SrYAuSe3(010) surface in No. 11 (t_film = 10.2 Å) was studied in DFT (r2SCAN), where its ionisation energy equals 5.47 eV.

Within B1WC, RbSb2Se4 in No. 2 is found to have a computed largest E_g near the Fermi energy of 1.829 eV and a computed electronic gap between occupied and empty levels of 1.829 eV.